When ZrCl4 on the 2×1 reconstructed Si(100) surface terminated by one H per dimer atom (coverage 0.85 × 10¹⁴ cm⁻², molecular state) is calculated with RPA@PBEsol//r2SCAN+rVV10 (remark: not checked against measurements), the adsorption energy, negative when adsorption is favourable is -0.41 eV.
When AlBr3 on α-cristobalite SiO2(101) with 4.9 single silanols per nm² (coverage 0.61 × 10¹⁴ cm⁻², molecular state) is calculated with ωB97M-V//r2SCAN+rVV10 (remark: the same calculation in r2SCAN+rVV10 missed its lab check; counts from the monomer, though the vapour can be largely dimers), the adsorption energy, negative when adsorption is favourable is -1.67 eV.
When AlMe2Cl adsorbed on fluorinated monoclinic HfO2(-111), with 18.3 F per nm² (coverage 0.76 × 10¹⁴ cm⁻², molecular state) is calculated with r2SCAN+rVV10 (remark: not checked against measurements; counts from the monomer, though the vapour can be largely dimers; the surface is metastable, as it has a lower form; a bond of the surface opens), the adsorption energy, negative when adsorption is favourable is -1.47 eV.
When SiH3(NEt2) adsorbed on bare α-Al2O3(0001) (coverage 0.73 per nm², intact) is calculated with ωB97M-V//r2SCAN+rVV10 (remark: not checked against measurements; partly dissociated, with a bond stretched by over 18%; at best metastable, as a reacted form is lower in r2SCAN+rVV10), the adsorption energy, negative when adsorption is favourable is -2.41 eV.